Simulation summary

hcp-Ru STGB (10-11)[1-210] with W solute, one solute atom per 0.66 nm² by DFT (r2SCAN) (remark: only its sign was checked against measurements) → Rice-Wang strengthening energy per solute atom (positive = strengthening, negative = embrittling), solute left at its as-cleaved site 0.51 eV, Δ(2γ_int), solute left at its as-cleaved site 0.12 J/m²
the aqueous cleavage of the Ge-H bond of GeH3-H by F⁻, 3 further explicit waters, etchant at 1 mol/L, direct path with no adduct by PBE0-D3(BJ)/SMD//B3LYP-D4 (remark: this method missed its lab check; ωB97M-V's barriers for Ge and SiGe are far above those from measured etch rates) → Gibbs free energy of activation ΔG‡ at 25 °C for the greatest climb from the reactants or any previously reached minimum 161.1 kJ mol⁻¹, log10 of the pseudo-first-order Eyring rate constant per bond in s⁻¹ at 25 °C and 1 mol/L etchant -15.4